First-principles data

Fe2Co2PtNi in P4/mmm / PET-OMat-S (machine-learned potential) / frequency of the lowest Γ-point optical mode (negative values denote imaginary frequencies) 98.02 1/cm
Ge2Sn5C in Amm2 / PBEsol+SOC (remark: doubtful: it includes the strain energy of another functional's geometry) / ΔH_f 0.41 eV/atom
KRhTe2 in P-3m1 / DFT (PBEsol) (remark: doubtful) / one-third of the trace of the high-frequency dielectric tensor 15.63 / orientationally averaged refractive index in the long-wavelength limit 3.953
ordered Mg2In0.5Ga0.5BiN4 in Pm / hybrid DFT (HSE06) / computed smallest valence-to-conduction band gap at the same k-point 1.428 eV
In2Al4P5As in P3m1 / DFT (PBEsol) / elastic constant C13 42.52 GPa / elastic constant C33 147.4 GPa / elastic constant C44 34.19 GPa / ν_VRH 0.283 / theoretical Vickers hardness (H_v, empirical model) 5.908 GPa / polycrystalline longitudinal sound velocity 6.071 km/s
Bi3Sb2Te in P-3m1 / hybrid DFT (HSE06) / ΔH_f 0.01 eV/atom
Cd2PbS2Te in I-4m2 / DFT (PBEsol) / ΔH_f -0.39 eV/atom
Hf2Zn3Ga in Pmm2 / r2SCAN+SOC / average DOS within approximately ±0.2 eV of the Fermi level 0.406 states/eV per atom